Compound	Case	Method	Remark	log10 of the desorption rate constant in s⁻¹ at 200 °C	log10 of the desorption rate constant in s⁻¹ at 300 °C	log10 of the desorption rate constant in s⁻¹ at 400 °C
W(110) with adsorbed WOF	-	detailed balance with unit sticking on RPBE//rev-vdW-DF2	the same calculation in rev-vdW-DF2 missed its lab check on binding energies	-37.5	-27.8	-21.0
TiBr3 adsorbed on the Al-terminated Al3Ti(110) surface	-	detailed balance with unit sticking on optB88-vdW//rev-vdW-DF2	the same calculation in rev-vdW-DF2 missed its lab check on binding energies; the program warned about an electronic state	-10.3	-5.5	-2.1
HI/t-WSi2(112) (Si-terminated)	-	detailed balance with unit sticking on r²SCAN+rVV10//rev-vdW-DF2	the same calculation in rev-vdW-DF2 missed its lab check on binding energies; some starts fell apart, so it may be short-lived	11.3	11.8	12.2
Al(acac)(CH3)2 on the Mo(111) surface	acac: acetylacetonate	detailed balance with unit sticking on RPBE//rev-vdW-DF2	the same calculation in rev-vdW-DF2 missed its lab check on binding energies	10.1	11.9	13.1
MeCpH adsorbed on Ir(111)	MeCpH: 1-methylcyclopentadiene	detailed balance with unit sticking on optB88-vdW//rev-vdW-DF2	the same calculation in rev-vdW-DF2 missed its lab check on binding energies	-5.7	-1.4	1.6
Ru(10-11) with adsorbed C2H6	-	detailed balance with unit sticking on optB88-vdW//rev-vdW-DF2	the same calculation in rev-vdW-DF2 missed its lab check on binding energies	10.6	11.2	11.6
SiBr3CH3 on Si-terminated hexagonal MoSi2(10-11)	-	detailed balance with unit sticking on r²SCAN+rVV10//rev-vdW-DF2	the same calculation in rev-vdW-DF2 missed its lab check on binding energies	11.5	12.4	12.9
AlF3 on the Al/Ir-terminated (110) surface of IrAl	-	detailed balance with unit sticking on RPBE//rev-vdW-DF2	the same calculation in rev-vdW-DF2 missed its lab check on binding energies	1.5	4.1	6.0
Co(0001) with adsorbed BH3	-	detailed balance with unit sticking on r²SCAN+rVV10//rev-vdW-DF2	the same calculation in rev-vdW-DF2 missed its lab check on binding energies	-9.1	-4.6	-1.5
SiI2 adsorbed on the Si-terminated TaSi2(10-12) surface	-	detailed balance with unit sticking on optB88-vdW//rev-vdW-DF2	the same calculation in rev-vdW-DF2 missed its lab check on binding energies; some starts fell apart, so it may be short-lived	-5.1	-1.3	1.4
CH2CO adsorbed on Si-terminated CoSi2(111)	-	detailed balance with unit sticking on rev-vdW-DF2	this method missed its lab check on binding energies	0.8	3.8	5.9
CH3F adsorbed on Cu(111)	-	detailed balance with unit sticking on r²SCAN+rVV10//rev-vdW-DF2	the same calculation in rev-vdW-DF2 missed its lab check on binding energies	11.6	11.9	12.1